Computed values

| formula | space group | case | theory | electron affinity [eV] |
|---|---|---|---|---|
| Na2PtI6 | R-3 | sheet, 1 layer | HSE06+D3(BJ) | 4.7 |